Compound; System; Method; Remark; Rh 3d5/2 binding energy (referenced to the Fermi level, calibrated to one measured line) [eV]; Binding energy offset of the rhodium 3d5/2 photoemission peak from the substrate's own peak [eV]
bare (111)-oriented rhodium surface; "surface Rh atom (bonded to 9 Rh, and to I of the adsorbate; 0.1 Å above the adsorbate-free surface's top heavy atom; one of 7 alike) beside intact adsorbed TiI4, θ = 1.01 nm⁻²"; PBEsol ΔSCF on r2SCAN+rVV10 geometries; "its lab check passed, but had no case like this; partly dissociated, with a bond stretched by over 18%; at best metastable, as a reacted form is lower"; 306.85; -0.37